[transition-state theory on ωB97M-V//r²SCAN+rVV10] a-SiO₂ (4.1 OH/nm²), reaction O-[C3H9Si]* + AlCl3 → O-AlCl2* + [C3H9Si]Cl at a full inhibitor layer of (dimethylamino)trimethylsilane (bound by SiMe3(NMe2) + H* → SiC3H9* + C2H7N; 2.8 per nm²), less one molecule per cell,, 1.45 nm² surface unit cell, gas-phase pressure of 10 Pa (remark: not checked against measurements; one patch of a glass that a learned potential made; the slab has a lower form; with estimated vibrations): log10 of the rate constant from the adsorbed state in s⁻¹ at 250 °C = -1.2